| crystal | symmetry | case | functional | phonon frequency below which 50% of the heat is carried [cm-1] | phonon frequency below which 90% of the heat is carried [cm-1] |
|---|---|---|---|---|---|
| Sr3Pd2O6 | C2/c, No. 15 | temperature: 300 K | r²SCAN | 63 | 161 |